Computed values

formula & space group & method & remark & heat of formation [eV atom⁻¹] \\
\hline
BaCaPt2O6 & Amm2 & MACE-MPA-0 (machine-learned potential) & - & -1.60 \\
LiGeP & R3m & PET-OMAD-S (machine-learned potential) & - & -0.17 \\
W3Se4Te2 & P-3m1 & vdW-DF2 & - & -0.04 \\
SrAuZn3 & I4mm & r²SCAN & - & -0.41 \\
Fe7NiN2 & I4/mmm & MS0 & doubtful: it includes the strain energy of another functional's geometry & -0.03 \\
ZrSSe & P3m1 & rVV10 & - & -1.51 \\
Cs2HfI6 & Fm-3m & r²SCAN & - & -1.62 \\
TaMoPt6 & P-6m2 & AM05 & doubtful: it includes the strain energy of another functional's geometry & -0.48 \\